Computed values

Compound & System & Method & Remark & ΔE$_{seg}$ of the lowest-energy segregation site vs. the most stable bulk Cu site (negative = favourable) [eV] \\
\hline
Co at the Σ5 (210)[001] symmetric tilt grain boundary in fcc Cu & areal solute density 1.17 atoms/nm² & DFT (r2SCAN) & this method missed its lab check; the solute's site lies off the boundary plane & -0.01 \\